{"compound": "2×1-reconstructed Si(100) surface with each dimer atom capped by a single hydrogen atom", "system": "reaction Si-H* + ZrCl4 → Si-Cl* + ZrHCl3 (ligand's swap with surface hydrogen), in-plane supercell area of 1.18 nm²", "method": "r²SCAN+rVV10", "remark": "its k-points omit Γ, so the gap may be too wide", "vacuum-referenced LUMO level of the slab after the step and desorption of any gaseous product [eV]": -3.78}
{"compound": "amorphous SiO2 with 4.1 F per nm²", "system": "etch step (*O)SiF3 + CF4(g) → *OCF3 + SiF4(g) (CF4 breaking the last Si-O back bond; once the site has reacted with 1 HF), at the Si that starts bonded to F at 1.56, F at 1.57, F at 1.57 and O at 1.61 Å, whose 1.61 Å bond breaks, 1.45 nm² cell", "method": "r²SCAN+rVV10", "remark": "one edge is a state of the slab's back; one patch of a glass that a learned potential made; one site of one small amorphous model; the surface is metastable, as it has a lower form", "E_LUMO − E_vac of the slab (after the step, any gaseous product desorbed) [eV]": -2.37}